Formula & System & Functional & Remark & q$_{Bader}$(attacked Si) [e] & Bader effective charge of the departing H atom [e] & q$_{Bader}$(F of the molecule) [e] & Bader charge of the transferred hydrogen [e] \\
\hline
hydrogenated amorphous silicon carbonitride (a-SiCN:H, 39 at.% H, Si$_{36}$N$_{22}$C$_{28}$H$_{54}$ cell) & reaction Si-H + HF → Si-F + H2 of one molecule with one Si-H bond, at one 1.49 Å bond picked as typical, with the attacked Si bonded to 1 H and 3 C, and the leaving H to 1 Si, with the molecule beside it, before it reacts & r²SCAN+rVV10 & the glass is a bond-switching model & 2.74 & -0.66 & -0.79 & 0.70 \\